Compound; Symmetry; Case; Method; Result
dichromium phosphide; I4_1/amd; fixed Mo2P cell; DFT (PBE); net magnetic moment μ 1.94 Bohr magnetons per atom
In2GeSiO7; Cm; -; r2SCAN meta-GGA; effective mass of electrons 0.32 m₀